DFT results

formula & space group & theory & result \\
\hline
ordered Cd$_{0.5}$Zn$_{0.5}$Te & P3m1 & r2SCAN+rVV10 & rms displacement at 298 K (Cd, c) 0.138 Å; rms displacement at 298 K (Cd, perpendicular to c) 0.156 Å; rms displacement at 298 K (Zn, c) 0.134 Å; rms displacement at 298 K (Zn, perpendicular to c) 0.135 Å; rms displacement at 298 K (Te, c) 0.115 Å; rms displacement at 298 K (Te, perpendicular to c) 0.125 Å \\
lithium silver ruthenium oxide LiAg$_3$Ru$_2$O$_6$ & C2/m & r²SCAN & rms displacement at 298 K (Ru, a) 0.069 Å; rms displacement at 298 K (Ru, b) 0.069 Å; rms displacement at 298 K (Ru, c) 0.064 Å; rms displacement at 298 K (O, a) 0.084 Å; rms displacement at 298 K (O, b) 0.084 Å; rms displacement at 298 K (O, c) 0.078 Å \\
ScVO3 & R-3 & r2SCAN+U & rms displacement at 298 K (Sc, c) 0.065 Å; rms displacement at 298 K (Sc, perpendicular to c) 0.064 Å; rms displacement at 298 K (V, c) 0.062 Å; rms displacement at 298 K (V, perpendicular to c) 0.059 Å; rms displacement at 298 K (O, c) 0.076 Å; rms displacement at 298 K (O, perpendicular to c) 0.072 Å \\
LaFe2SnO6 & P1 & r2SCAN+U & rms displacement at 298 K (La, a) 0.080 Å; rms displacement at 298 K (La, b) 0.083 Å; rms displacement at 298 K (La, c) 0.086 Å; rms displacement at 298 K (Fe, a) 0.071 Å; rms displacement at 298 K (Fe, b) 0.073 Å; rms displacement at 298 K (Fe, c) 0.077 Å \\
rubidium lithium gallium fluoride Rb$_2$LiGaF$_6$ & R-3m & r²SCAN & rms displacement at 298 K (Rb, c) 0.119 Å; rms displacement at 298 K (Rb, perpendicular to c) 0.110 Å; rms displacement at 298 K (Li, c) 0.127 Å; rms displacement at 298 K (Li, perpendicular to c) 0.147 Å; rms displacement at 298 K (Ga, c) 0.082 Å; rms displacement at 298 K (Ga, perpendicular to c) 0.090 Å \\
barium lutetium telluride BaLu$_2$Te$_4$ & Pnma & r2SCAN+rVV10 & rms displacement at 298 K (Te, a) 0.100 Å; rms displacement at 298 K (Te, b) 0.096 Å; rms displacement at 298 K (Te, c) 0.101 Å \\
copper indium aluminum selenide Cu$_2$InAlSe$_4$ & I-42m & r²SCAN & rms displacement at 298 K (Cu, c) 0.140 Å; rms displacement at 298 K (Cu, perpendicular to c) 0.133 Å; rms displacement at 298 K (In, c) 0.111 Å; rms displacement at 298 K (In, perpendicular to c) 0.106 Å; rms displacement at 298 K (Al, c) 0.099 Å; rms displacement at 298 K (Al, perpendicular to c) 0.099 Å \\
CoTeO$_4$ & P2$_1$/c & r2SCAN+U & rms displacement at 298 K (Co, a) 0.070 Å; rms displacement at 298 K (Co, b) 0.074 Å; rms displacement at 298 K (Co, c) 0.070 Å; rms displacement at 298 K (Te, a) 0.053 Å; rms displacement at 298 K (Te, b) 0.051 Å; rms displacement at 298 K (Te, c) 0.050 Å \\
Na$_2$Ca$_2$(CO$_3$)$_3$ & Amm2 & r²SCAN & rms displacement at 298 K (C, a) 0.090 Å; rms displacement at 298 K (C, b) 0.090 Å; rms displacement at 298 K (C, c) 0.088 Å; rms displacement at 298 K (O, a) 0.115 Å; rms displacement at 298 K (O, b) 0.104 Å; rms displacement at 298 K (O, c) 0.112 Å \\
Fe(TeO3)F & P21/c & r2SCAN+U & rms displacement at 298 K (Fe, a) 0.088 Å; rms displacement at 298 K (Fe, b) 0.078 Å; rms displacement at 298 K (Fe, c) 0.073 Å; rms displacement at 298 K (Te, a) 0.078 Å; rms displacement at 298 K (Te, b) 0.086 Å; rms displacement at 298 K (Te, c) 0.070 Å \\
AgGa5Se8 & C2 & r²SCAN & rms displacement at 298 K (Ag, a) 0.156 Å; rms displacement at 298 K (Ag, b) 0.149 Å; rms displacement at 298 K (Ag, c) 0.152 Å; rms displacement at 298 K (Ga, a) 0.111 Å; rms displacement at 298 K (Ga, b) 0.106 Å; rms displacement at 298 K (Ga, c) 0.111 Å \\
grattarolaite (Fe$_3$O$_3$(PO$_4$)) & R3m & r2SCAN+U & rms displacement at 298 K (Fe, c) 0.069 Å; rms displacement at 298 K (Fe, perpendicular to c) 0.075 Å; rms displacement at 298 K (P, c) 0.058 Å; rms displacement at 298 K (P, perpendicular to c) 0.082 Å; rms displacement at 298 K (O, c) 0.095 Å; rms displacement at 298 K (O, perpendicular to c) 0.105 Å \\
Co2Ge & Pnma & r²SCAN & rms displacement at 298 K (Co, a) 0.075 Å; rms displacement at 298 K (Co, b) 0.072 Å; rms displacement at 298 K (Co, c) 0.071 Å; rms displacement at 298 K (Ge, a) 0.080 Å; rms displacement at 298 K (Ge, b) 0.064 Å; rms displacement at 298 K (Ge, c) 0.072 Å \\
EuIBr & Pnma & r2SCAN+rVV10 & rms displacement at 298 K (Br, a) 0.115 Å; rms displacement at 298 K (Br, b) 0.120 Å; rms displacement at 298 K (Br, c) 0.116 Å \\
intermetallic CaZn$_2$Al$_2$ & I4/mmm & r²SCAN & rms displacement at 298 K (Ca, c) 0.103 Å; rms displacement at 298 K (Ca, perpendicular to c) 0.093 Å; rms displacement at 298 K (Zn, c) 0.086 Å; rms displacement at 298 K (Zn, perpendicular to c) 0.096 Å; rms displacement at 298 K (Al, c) 0.094 Å; rms displacement at 298 K (Al, perpendicular to c) 0.090 Å \\
BaSbF$_5$ & Pbcm & r²SCAN & rms displacement at 298 K (F, a) 0.159 Å; rms displacement at 298 K (F, b) 0.163 Å; rms displacement at 298 K (F, c) 0.145 Å \\
Sr2P2S6 & P21/c & r²SCAN & rms displacement at 298 K (S, a) 0.123 Å; rms displacement at 298 K (S, b) 0.120 Å; rms displacement at 298 K (S, c) 0.117 Å \\
NiSn(PO$_4$)$_2$ & P2$_1$/m & r2SCAN+U & rms displacement at 298 K (P, a) 0.070 Å; rms displacement at 298 K (P, b) 0.068 Å; rms displacement at 298 K (P, c) 0.063 Å; rms displacement at 298 K (O, a) 0.083 Å; rms displacement at 298 K (O, b) 0.089 Å; rms displacement at 298 K (O, c) 0.083 Å \\
BaAl2SnS6 & C2/c & r2SCAN+rVV10 & rms displacement at 298 K (Sn, a) 0.119 Å; rms displacement at 298 K (Sn, b) 0.104 Å; rms displacement at 298 K (Sn, c) 0.094 Å; rms displacement at 298 K (S, a) 0.106 Å; rms displacement at 298 K (S, b) 0.108 Å; rms displacement at 298 K (S, c) 0.102 Å \\
intermetallic ScNiSn & Pnma & r²SCAN & rms displacement at 298 K (Sn, a) 0.097 Å; rms displacement at 298 K (Sn, b) 0.077 Å; rms displacement at 298 K (Sn, c) 0.081 Å \\
AgNi2VS4 & P-42m & r²SCAN & rms displacement at 298 K (S, c) 0.128 Å; rms displacement at 298 K (S, perpendicular to c) 0.123 Å \\
CsNdCdTe3 & Cmcm & r2SCAN+rVV10 & rms displacement at 298 K (Cd, a) 0.130 Å; rms displacement at 298 K (Cd, b) 0.156 Å; rms displacement at 298 K (Cd, c) 0.122 Å; rms displacement at 298 K (Te, a) 0.116 Å; rms displacement at 298 K (Te, b) 0.130 Å; rms displacement at 298 K (Te, c) 0.121 Å \\
barium manganese oxide Ba$_2$MnO$_4$ & I4/mmm & r2SCAN+U & rms displacement at 298 K (Ba, c) 0.069 Å; rms displacement at 298 K (Ba, perpendicular to c) 0.072 Å; rms displacement at 298 K (Mn, c) 0.057 Å; rms displacement at 298 K (Mn, perpendicular to c) 0.075 Å; rms displacement at 298 K (O, c) 0.081 Å; rms displacement at 298 K (O, perpendicular to c) 0.085 Å \\
ordered Ba$_{0.2}$Sr$_{0.8}$Te & I4/mmm & r2SCAN+rVV10 & rms displacement at 298 K (Ba, c) 0.114 Å; rms displacement at 298 K (Ba, perpendicular to c) 0.103 Å; rms displacement at 298 K (Sr, c) 0.110 Å; rms displacement at 298 K (Sr, perpendicular to c) 0.115 Å; rms displacement at 298 K (Te, c) 0.109 Å; rms displacement at 298 K (Te, perpendicular to c) 0.109 Å \\
LiGdO2 & Pnma & r²SCAN & rms displacement at 298 K (O, a) 0.082 Å; rms displacement at 298 K (O, b) 0.082 Å; rms displacement at 298 K (O, c) 0.081 Å \\
cesium mercury palladium chloride Cs$_2$HgPdCl$_6$ & I4/mmm & r2SCAN+rVV10 & rms displacement at 298 K (Cl, c) 0.181 Å; rms displacement at 298 K (Cl, perpendicular to c) 0.169 Å \\
Ba$_2$Y(CO$_3$)$_2$F$_3$ & Pbcn & r²SCAN & rms displacement at 298 K (F, a) 0.115 Å; rms displacement at 298 K (F, b) 0.107 Å; rms displacement at 298 K (F, c) 0.103 Å \\
Rb$_2$Ni(SO$_4$)$_2$·6H$_2$O & P2$_1$/c & r2SCAN+U & rms displacement at 298 K (O, a) 0.158 Å; rms displacement at 298 K (O, b) 0.153 Å; rms displacement at 298 K (O, c) 0.155 Å \\
HgP2 & Pna21 & r²SCAN & rms displacement at 298 K (Hg, a) 0.125 Å; rms displacement at 298 K (Hg, b) 0.131 Å; rms displacement at 298 K (Hg, c) 0.133 Å; rms displacement at 298 K (P, a) 0.095 Å; rms displacement at 298 K (P, b) 0.092 Å; rms displacement at 298 K (P, c) 0.092 Å \\
Pb$_2$(SeO$_4$)F$_2$ & C2/c & r²SCAN & rms displacement at 298 K (Pb, a) 0.125 Å; rms displacement at 298 K (Pb, b) 0.124 Å; rms displacement at 298 K (Pb, c) 0.120 Å; rms displacement at 298 K (Se, a) 0.105 Å; rms displacement at 298 K (Se, b) 0.092 Å; rms displacement at 298 K (Se, c) 0.102 Å \\
Rb$_2$Cu(H$_2$P$_2$O$_7$)$_2$·2H$_2$O & P-1 & r²SCAN & rms displacement at 298 K (Rb, a) 0.168 Å; rms displacement at 298 K (Rb, b) 0.164 Å; rms displacement at 298 K (Rb, c) 0.158 Å; rms displacement at 298 K (Cu, a) 0.110 Å; rms displacement at 298 K (Cu, b) 0.122 Å; rms displacement at 298 K (Cu, c) 0.126 Å \\
scandium chromium vanadium oxide ScCrV$_2$O$_6$ & P1 & r2SCAN+U & rms displacement at 298 K (Sc, a) 0.064 Å; rms displacement at 298 K (Sc, b) 0.063 Å; rms displacement at 298 K (Sc, c) 0.065 Å; rms displacement at 298 K (Cr, a) 0.057 Å; rms displacement at 298 K (Cr, b) 0.057 Å; rms displacement at 298 K (Cr, c) 0.057 Å \\